DFT results

Q: What does transition-state theory on optB88-vdW//r2SCAN+rVV10 give for the reaction MoO2Cl2 → MoO2Cl* + Cl* at a full inhibitor layer of (dimethylamino)trimethylsilane (bound by SiMe3(NMe2) → SiC5H14N* + ½ H2; 2.0 per nm²), less one molecule per cell, on Mo (110), bare (1.54 nm² periodic slab, gas held at 10 Pa) (remark: not checked against measurements; with estimated vibrations)?
A: The log10(forward TOF / s⁻¹) at 400 °C, without the back reaction is 4.2.

Q: What does transition-state theory on ωB97M-V//r2SCAN+rVV10 give for the reaction BuPO3H2 → PC4H11O3(H)* (in which the surface's O-H bond parts, with what it took from the surface in brackets; BuPO3H2 = butylphosphonic acid) on model native oxide of W: a-WO3, 4.1 OH nm⁻² (1.46 nm² periodic slab, gas held at 10 Pa) (remark: r2SCAN+rVV10 missed its lab check on sticking probabilities; no saddle was found; one patch of a glass that a learned potential made)?
A: The log10(forward TOF / s⁻¹) at 250 °C, without the back reaction is 4.3.